DFT results

[r²SCAN+rVV10] Hf6TiC5N2 (Cm) (remark: doubtful: the average over energy may be far from the value at the Fermi level itself, and can even change the other way): electronic DOS in a window of about ±0.4 eV centered on the Fermi energy = 0.181 states/eV per atom
[optB88-vdW] A15 Nb3Si (Pm-3n): electronic DOS in a window of about ±0.4 eV centered on the Fermi energy = 1.098 states/eV per atom